Computed values

r2SCAN+rVV10 gives a surface Ta atom (bonded to H and 3 N; level with the adsorbate-free surface's top heavy atom; one of 2 alike) beside reacted EtSH (split into C2H5 (on Ta), S (on Ta) and H (on Ta)) on bare θ-TaN(0001), ending in Ta (coverage 1.12 × 10¹⁴ cm⁻²) (remark: the surface is metastable, as it has a lower form; other products may be lower) a length of the Ta–H bond of 1.98 Å, a shortest Ta–N bond length of 2.21 Å and a longest Ta–N bond length of 2.25 Å.